Simulation summary

At the r2SCAN+rVV10 level, a C atom (in C5MoO5; bonded to O and Mo, and to Pt of the surface; one of 3 alike) of the adsorbed product of the step Mo(CO)6 → Mo(CO)5* + CO* on clean (111) surface of platinum (areal coverage of 0.94 per square nanometer) (remark: the program warned about the relaxation's electronic state; the product may have lower forms) shows a bond length C-O of 1.16 Å, a bond length C-Mo of 2.14 Å, a bond length C-Pt (to the surface) of 2.13 Å and a height above the adsorbate-free surface's top heavy atom of 2.4 Å. At the r2SCAN+rVV10 level, a C atom (bonded to O and S, and to 2 Ru of the surface) of intact adsorbed COS on clean RuAl(110) (areal coverage of 1.00 per square nanometer) (remark: at best metastable, as a reacted form is lower) shows a bond length C-O of 1.31 Å, a bond length C-S of 1.81 Å, a shortest bond length C-Ru (to the surface) of 1.98 Å, a longest bond length C-Ru (to the surface) of 2.09 Å and a height above the adsorbate-free surface's top heavy atom of 1.4 Å. According to r2SCAN+rVV10, a C atom (in C8H10O2Ru; bonded to O and Ru, and to 3 W of the surface) of the adsorbed product of the step Ru(dmbd)(CO)3 → Ru(dmbd)(CO)2* + CO* (dmbd = 2,3-dimethylbutadiene) on clean (110) surface of tungsten (areal coverage of 0.88 per square nanometer) (remark: the product may have lower forms) has a bond length C-O of 1.36 Å, a bond length C-Ru of 2.00 Å, a shortest bond length C-W (to the surface) of 2.09 Å, a longest bond length C-W (to the surface) of 2.44 Å and a height above the adsorbate-free surface's top heavy atom of 1.4 Å. At the r2SCAN+rVV10 level, a C atom (bonded to O and Mo, and to Ir of the surface; one of 3 alike) of intact adsorbed Mo(CO)6 on clean (111) surface of iridium (areal coverage of 0.98 per square nanometer) (remark: at best metastable, as a reacted form is lower) shows a bond length C-O of 1.17 Å, a bond length C-Mo of 2.34 Å, a bond length C-Ir (to the surface) of 1.93 Å and a height above the adsorbate-free surface's top heavy atom of 2.0 Å. According to r2SCAN+rVV10, a C atom (in CO; bonded to O, and to 2 Si of the surface) of reacted CO (inserted into a surface Si-Si bond) on OH/H-terminated Si(100)-(2×1) (one of each per dimer, all OH on the same side of the dimer row) (areal coverage of 0.85 per square nanometer) (remark: other products may be lower) has a bond length C-O of 1.22 Å, a shortest bond length C-Si (to the surface) of 1.94 Å, a longest bond length C-Si (to the surface) of 1.95 Å and a height above the adsorbate-free surface's top heavy atom of -0.5 Å. At the PBEsol at r2SCAN's lattice level, the C_O–Zr_Si complex in alpha-quartz SiO2 [P3_221] (q = +2, point group C1) shows a bond length C-O (at the defect) of 1.269 Å. At the PBEsol at r2SCAN's lattice level, C on O's site next to La on Al's site in α-Al2O3 [R-3c] (charge 0, C1 symmetry) shows a bond length C-O (at the defect) of 1.669 Å. At the DFT-r2SCAN level, C on O's site next to Sc on Hf's site in HfO2 [Pca21] (charge -1, at a 3-fold site of O, C1 symmetry) (remark: the structure may be metastable in r2SCAN) shows a bond length C-O (at the defect) of 1.549 Å and a net spin moment of 0 μB.